Simulation summary

Formula; Symmetry; System; Theory; Remark; Axial ⁴⁷Ti hyperfine coupling b (A∥ = a + 2b) [MHz]
ordered Hf0.5Zr0.5O2; Pc, monoclinic; complex of substitutional Al on the Zr site and substitutional Ti on the Hf site, polar orthorhombic phase, Hf and Zr in alternate (001) planes, charge -2, spin 1/2, about C1 symmetry, nucleus: Ti with 6 O at 2.02 to 2.20 Å, part of the defect and with the most spin; DD-PBE0 on HSE06 geometries; "transition-metal guests' couplings missed their lab check; the orbital term is left out, and may be large"; 17.3